Computed values

heavily doped InAs (F-43m) with 3.7% substitution of As by C ([C] = 6.6×10²⁰ cm⁻³) (ordered neutral dopants, r2SCAN+rVV10 lattice parameters of the pristine host, spin-orbit coupling neglected) was studied in HSE06 on r2SCAN geometries (remark: this method missed its lab check), where its theoretical change in Eg with doping (host-like valence edge to host-like conduction edge) equals -0.135 eV. zirconium-doped β-Ga2O3 (C2/m) at a doping level of 6.3×10²⁰ cm⁻³ (1.67% of the gallium sites) (neutral dopant in a periodic supercell, site coordinated by 6 O, undoped r2SCAN lattice parameters, without SOC) was studied in r2SCAN (remark: the same calculation in HSE06 missed its lab check), where its theoretical change in Eg with doping (host-like valence edge to host-like conduction edge) equals 0.052 eV. Within HSE06 on r2SCAN geometries, 3C-SiC (space group F-43m) doped with 3.0×10²¹ cm⁻³ Bi occupying 6.25% of the Si sites (without spin-orbit coupling, periodic arrangement of neutral dopant atoms, undoped bulk r2SCAN cell dimensions) (remark: this method missed its lab check) is found to have a theoretical change in Eg with doping (host-like valence edge to host-like conduction edge) of -0.042 eV. Within LAK on r2SCAN geometries, bulk GaN (P63mc) in which germanium occupies 6.25% of the gallium positions (impurity density 2.7×10²¹ cm⁻³) (without spin-orbit coupling, periodic arrangement of neutral dopant atoms, undoped bulk r2SCAN cell dimensions) (remark: the same calculation in HSE06 missed its lab check) is found to have a theoretical change in Eg with doping (host-like valence edge to host-like conduction edge) of -0.202 eV. Within LAK on r2SCAN geometries, 4H-SiC (P63mc) with As on 0.781% of the C sites (3.8×10²⁰ cm⁻³) (periodic array of neutral dopants, site beside 4 Si (hexagonal), at the undoped r2SCAN lattice, site symmetry 3m, no spin-orbit coupling) (remark: the same calculation in HSE06 missed its lab check; another form is close in energy, and other methods may prefer it) is found to have a theoretical change in Eg with doping (host-like valence edge to host-like conduction edge) of -0.080 eV. crystalline germanium (Fd-3m) with 3.4×10²⁰ cm⁻³ of thallium impurities occupying 0.781% of the lattice sites (non-SOC calculation, ordered array of neutral impurities, host at its undoped r2SCAN lattice constants, conduction band edge defined at L) was studied in TASK on r2SCAN geometries (remark: the same calculation in HSE06 missed its lab check; the band edge that is followed isn't the host's outermost in this method), where its theoretical change in Eg with doping (host-like valence edge to host-like conduction edge) equals -0.090 eV. SiGe (F-43m) with Pb on 3.12% of the Ge sites (7.3×10²⁰ cm⁻³) (ordered alloy, periodic array of neutral dopants, at the undoped r2SCAN lattice, no spin-orbit coupling) was studied in LAK on r2SCAN geometries (remark: the same calculation in HSE06 missed its lab check), where its theoretical change in Eg with doping (host-like valence edge to host-like conduction edge) equals -0.054 eV. Within r2SCAN, SiGe (F-43m) with a substitutional antimony concentration of 1.5×10²¹ cm⁻³ (6.25% of the silicon sublattice) (ordered-alloy model without spin-orbit coupling, periodic arrangement of neutral dopant atoms, undoped bulk r2SCAN cell dimensions) (remark: the same calculation in HSE06 missed its lab check) is found to have a theoretical change in Eg with doping (host-like valence edge to host-like conduction edge) of -0.026 eV. heavily doped SiGe (F-43m) with 3.12% substitution of Si by P ([P] = 7.3×10²⁰ cm⁻³) (ordered-alloy model without spin-orbit coupling, periodic arrangement of neutral dopant atoms, undoped bulk r2SCAN cell dimensions) was studied in HSE06 on r2SCAN geometries (remark: this method missed its lab check), where its theoretical change in Eg with doping (host-like valence edge to host-like conduction edge) equals -0.014 eV. Br-doped β-Ga2O3 (C2/m, 2.78% of O sites substituted, 1.6×10²¹ cm⁻³) (periodic array of neutral dopants, site beside 3 Ga (1 of them tetrahedral), at the undoped r2SCAN lattice, no spin-orbit coupling) was studied in LAK on r2SCAN geometries (remark: the same calculation in HSE06 missed its lab check; forms that distort the whole host were lower), where its theoretical change in Eg with doping (host-like valence edge to host-like conduction edge) equals -0.067 eV. Within TASK on r2SCAN geometries, Mo-substituted SnO2 (P42/mnm, Sn-site dopant fraction x = 4.17%, N_Mo = 1.1×10²¹ cm⁻³) (without spin-orbit coupling, periodic arrangement of neutral dopant atoms, undoped bulk r2SCAN cell dimensions) (remark: the same calculation in HSE06 missed its lab check; other states lie between the host-like edges) is found to have a theoretical change in Eg with doping (host-like valence edge to host-like conduction edge) of 0.140 eV. Within TASK on r2SCAN geometries, GaAs (F-43m) with C on 3.7% of the As sites (8.1×10²⁰ cm⁻³) (periodic array of neutral dopants, at the undoped r2SCAN lattice, no spin-orbit coupling) (remark: the same calculation in HSE06 missed its lab check) is found to have a theoretical change in Eg with doping (host-like valence edge to host-like conduction edge) of -0.305 eV. GaN (space group P6_3mc) doped with 6.1×10²⁰ cm⁻³ of S replacing 1.39% of the N atoms (without spin-orbit coupling, periodic arrangement of neutral dopant atoms, undoped bulk r2SCAN cell dimensions) was studied in LAK on r2SCAN geometries (remark: the same calculation in HSE06 missed its lab check), where its theoretical change in Eg with doping (host-like valence edge to host-like conduction edge) equals 0.015 eV. Within TASK on r2SCAN geometries, 3C-SiC (space group F-43m) doped with 1.5×10²¹ cm⁻³ As occupying 3.12% of the Si sites (without spin-orbit coupling, periodic arrangement of neutral dopant atoms, undoped bulk r2SCAN cell dimensions) (remark: the same calculation in HSE06 missed its lab check) is found to have a theoretical change in Eg with doping (host-like valence edge to host-like conduction edge) of -0.033 eV. heavily doped SiGe (F-43m) with 3.12% substitution of Si by B ([B] = 7.3×10²⁰ cm⁻³) (ordered-alloy model without spin-orbit coupling, periodic arrangement of neutral dopant atoms, undoped bulk r2SCAN cell dimensions) was studied in LAK on r2SCAN geometries (remark: the same calculation in HSE06 missed its lab check), where its theoretical change in Eg with doping (host-like valence edge to host-like conduction edge) equals -0.014 eV. Within HSE06 on r2SCAN geometries, Si3Ge (space group P-4m2) with 12.5% of the Ge atoms replaced by Bi (1.5×10²¹ cm⁻³) (ordered-alloy model without spin-orbit coupling, periodic arrangement of neutral dopant atoms, undoped bulk r2SCAN cell dimensions) (remark: this method missed its lab check) is found to have a theoretical change in Eg with doping (host-like valence edge to host-like conduction edge) of -0.406 eV. the Ia-3 phase of In2O3 in which hafnium substitutes for 6.25% of the indium atoms (1.9×10²¹ dopants per cm³) (neutral dopant in a periodic supercell, site coordinated by 6 O, undoped r2SCAN lattice parameters, site symmetry 2, without SOC) was studied in TASK on r2SCAN geometries (remark: the same calculation in HSE06 missed its lab check; another form is close in energy, and other methods may prefer it), where its theoretical change in Eg with doping (host-like valence edge to host-like conduction edge) equals 0.123 eV. heavily doped InP (F-43m) with 1.56% substitution of P by C ([C] = 3.1×10²⁰ cm⁻³) (ordered neutral dopants, r2SCAN+rVV10 lattice parameters of the pristine host, spin-orbit coupling neglected) was studied in r2SCAN (remark: the same calculation in HSE06 missed its lab check), where its theoretical change in Eg with doping (host-like valence edge to host-like conduction edge) equals -0.057 eV. Within r2SCAN, Si3Ge (space group P-4m2) with 4.17% of the Si atoms replaced by Bi (1.5×10²¹ cm⁻³) (ordered alloy, periodic array of neutral dopants, site beside 2 Si and 2 Ge, at the undoped r2SCAN lattice, site symmetry mm2, no spin-orbit coupling) (remark: the same calculation in HSE06 missed its lab check; another form is close in energy, and other methods may prefer it) is found to have a theoretical change in Eg with doping (host-like valence edge to host-like conduction edge) of -0.007 eV. Within TASK on r2SCAN geometries, the P-4m2 phase of Si3Ge with gallium substituted for 2.08% of its germanium atoms (2.5×10²⁰ dopants per cm³) (ordered-alloy model without spin-orbit coupling, periodic arrangement of neutral dopant atoms, undoped bulk r2SCAN cell dimensions) (remark: the same calculation in HSE06 missed its lab check) is found to have a theoretical change in Eg with doping (host-like valence edge to host-like conduction edge) of -0.037 eV. Within LAK on r2SCAN geometries, heavily doped GaAs (F-43m) with 3.12% substitution of Ga by Si ([Si] = 6.9×10²⁰ cm⁻³) (without spin-orbit coupling, periodic arrangement of neutral dopant atoms, undoped bulk r2SCAN cell dimensions) (remark: the same calculation in HSE06 missed its lab check) is found to have a theoretical change in Eg with doping (host-like valence edge to host-like conduction edge) of -0.082 eV. Si3Ge (P-4m2) with As on 3.12% of the Ge sites (3.8×10²⁰ cm⁻³) (ordered alloy, periodic array of neutral dopants, at the undoped r2SCAN lattice, no spin-orbit coupling) was studied in HSE06 on r2SCAN geometries (remark: this method missed its lab check), where its theoretical change in Eg with doping (host-like valence edge to host-like conduction edge) equals -0.085 eV. 2H-WS2 (P63/mmc) with As on 2.08% of the S sites (7.7×10²⁰ cm⁻³) (bulk layered crystal, periodic array of neutral dopants, at the undoped r2SCAN+rVV10 lattice, no spin-orbit coupling) was studied in LAK on r2SCAN+rVV10 geometries (remark: the same calculation in HSE06 missed its lab check), where its theoretical change in Eg with doping (host-like valence edge to host-like conduction edge) equals -0.064 eV. P-doped 3C-SiC (F-43m, 7.6×10²⁰ cm⁻³, 1.56% of Si sites substituted) (without spin-orbit coupling, periodic arrangement of neutral dopant atoms, undoped bulk r2SCAN cell dimensions) was studied in HSE06 on r2SCAN geometries (remark: this method missed its lab check), where its theoretical change in Eg with doping (host-like valence edge to host-like conduction edge) equals -0.040 eV.